Computed values

Calculations on AuIn2 [Fm-3m] (at the r2SCAN equilibrium geometry) with DFT-HSE06 yield a product of bulk resistivity and electron mean free path, ρ₀λ, for constant mean free path of 11.0 ×10⁻¹⁶ Ω m².

With RPBE//r²SCAN+rVV10, we obtain for the etch step (*Si)GeHCl2 + H2O(g) → *SiH + GeHCl2(OH)(g) (H2O breaking the last Ge-Si back bond) on H/Si(111) at a coverage of one H on every top-layer Si atom (in-plane cell area of 1.15 nm²) (remark: not checked against measurements) an adsorption energy ΔE_ads of the unreacted species (more negative = more strongly bound) of 0.01 eV, a relative energy of the separated products (separated reactants = 0) of -0.11 eV, an E(adsorbed products) − E(separated reactants) of 0.05 eV and a desorption energy of the gas-phase product of -0.17 eV.